Crystal, Functional, Remark, Reaction energy with each species adsorbed separately [eV]
the reaction RuO* → Ru* + O* on Ru(10-15), rev-vdW-DF2, this method puts whole depositions too far uphill, -0.02
MoOCl₄* + Al* -> MoOCl₃* + AlCl* on Mo (321), r2SCAN+rVV10//rev-vdW-DF2, this method puts whole depositions too far uphill, -1.29